DFT results

[r2SCAN] polar orthorhombic (Pca21) HfO2 with Ti on 6.25% of the cation sites, clamped to the polar phase's (001) plane at +1% biaxial strain, in its own lowest orientation, one quasi-random Hf30Ti2O64 cell (remark: not checked against measurements): energy relative to the polar orthorhombic Pca2_1 film = -4.8 meV per formula unit
[PBEsol on HSE06 geometries] wurtzite AlN (P63mc), Ge on Al's site next to Sc on Al's site, charge 0, spin 1/2, about C1 symmetry, nucleus: Ge with 4 N at 1.89 to 1.97 Å, part of the defect and with the most spin (remark: this charge is never the stable one; the isotropic part lacks core polarization): isotropic component of the germanium-73 hyperfine tensor = -181 MHz, anisotropic ⁷³Ge hyperfine coupling constant b (A∥ = a + 2b) = -7.85 MHz
[r2SCAN] amorphous In-Ga-Zn oxide (In:Ga:Zn = 1:1:2), O atom (bonded to 2 In, 1 Ga and 1 Zn; 2.94 Å from the defect) at an O vacancy (charge +2; the missing O was bonded to 1 Ga and 3 Zn; nearest metals Zn at 2.2 Å, Zn at 2.3 Å, Zn at 2.3 Å, Ga at 2.7 Å and Zn at 3.2 Å) (remark: such values missed their lab check; a learned potential made the glass): C_Q(¹⁷O) = -3.34 MHz, ηQ = 0.64
[HSE06 on r²SCAN geometries] cubic SiC (F-43m, #216), Al on Si's site at the C core of the 30° Shockley partial, Burgers vector 1/6⟨112⟩, line along ⟨110⟩, glide plane (111), core structure: glide set, with its core atoms paired along the line, one defect per 12.3 Å of line (remark: the same calculation in r2SCAN missed its lab check in Si): binding energy to the dislocation (positive = attractive) at a Fermi level 0.53 eV above the VBM = 0.42 eV, binding energy to the dislocation (positive = attractive) at a Fermi level 2.23 eV above the VBM = 0.42 eV